First-principles data

compound	case	method	magnetic moment within the SiH's atomic spheres (at 105.82 fs) [μB]	magnetic moment within the SiH's atomic spheres (at 150.53 fs) [μB]	magnetic moment within the SiH's atomic spheres (at 213.66 fs) [μB]
Si–H-terminated 4H-SiC(0001) (one H on each outermost Si)	recoil ejection of SiH from the surface, kick 50° from the outward normal at a random open azimuth to the group SiH as a whole, which has 3 Si-C bonds to the surface and whose Si lies 1.49 Å below the highest atom, 0.98 nm² cell at 0 K, one trajectory after a recoil of 14.91 eV	r2SCAN molecular dynamics	0.16	0.28	0.28